Compound & Space group & System & Method & Density of states within about 0.4 eV of the Fermi energy [states/eV per atom] \\
\hline
SnGe$_{11}$ & C222 & $\mathrm{Ga_{Sn}}$, 1 in every 4 substituted & GFN1-xTB (tight binding) & 0.121 \\